First-principles data

The reaction O-H* + HfCl4 → O-HfCl3* + HCl at a full inhibitor layer of bis(dimethylamino)dimethylsilane (bound by SiMe2(NMe2)2 + H* → SiC4H12N* + C2H7N; 2.1 per nm²) on a-SiO₂ with a surface OH coverage of 4.1 per nm² (in-plane cell area 1.45 nm², pressure of the gas 10 Pa) was studied in transition-state theory on ωB97M-V//r²SCAN+rVV10 (remark: not checked against measurements; one patch of a glass that a learned potential made; the slab has a lower form; with estimated vibrations), where its Arrhenius activation energy of desorption of the gaseous product (250 °C) equals 0.41 eV and its log10 of the rate constant of desorption of the gaseous product in s⁻¹ (250 °C) equals 11.6.

Within transition-state theory on r²SCAN+rVV10, the reaction OH* + CF3COOH → O2CCF3* + H2O on a-HfO₂ with a surface OH coverage of 6.7 per nm² (in-plane cell area 1.19 nm², pressure of the gas 10 Pa) (remark: not checked against measurements; an upper limit; one patch of a glass that a learned potential made; with estimated vibrations) is found to have a Arrhenius activation energy of desorption of the gaseous product (250 °C) of 0.67 eV, a log10 of the prefactor of desorption of the gaseous product in s⁻¹ (250 °C) of 15.8 and a log10 of the rate constant of desorption of the gaseous product in s⁻¹ (250 °C) of 9.3.

Within transition-state theory on ωB97M-V//r²SCAN+rVV10, the reaction O-H* + Ru(EtCp)(dmpd) → O-Ru(EtCp)* + Hdmpd (Ru(EtCp)(dmpd) = (2,4-dimethylpentadienyl)(ethylcyclopentadienyl)ruthenium) on β-Si₃N₄(0001) slab carrying 6.0 OH and 6.0 NH surface groups per nm² (in-plane cell area 1.50 nm², pressure of the gas 10 Pa) (remark: not checked against measurements; the slab has a lower form) is found to have a Arrhenius activation energy of desorption of the gaseous product (250 °C) of 1.45 eV and a log10 of the rate constant of desorption of the gaseous product in s⁻¹ (250 °C) of 6.9.